r2SCAN run on ZrCoPt2 in P4/mmm finished: G-modulus = 108 GPa, Young's modulus = 276 GPa, Poisson ratio = 0.28, calculated density = 14.6 g/cc, modulus of hydrostatic compression = 207 GPa, universal anisotropy = 0.29
r2SCAN run on Sc6Sn2N in Fm-3m finished: G-modulus = 43.8 GPa, Young's modulus = 113 GPa, Poisson ratio = 0.28, calculated density = 4.78 g/cc, modulus of hydrostatic compression = 86.9 GPa, universal anisotropy = 1.2